Within r2SCAN+rVV10//rev-vdW-DF2, the reaction MoOF4* + BH2* → MoOF3* + BH2F* on Mo(110) (remark: this method puts whole depositions too far uphill) is found to have a reaction energy (each species adsorbed separately) of -0.16 eV. CH3C(C)O(a) → CH2C(C)O(a) + H(a) on the Ru(10-15) facet was studied in optB88-vdW//rev-vdW-DF2 (remark: not checked against measurements), where its reaction energy (each species adsorbed separately) equals -0.30 eV.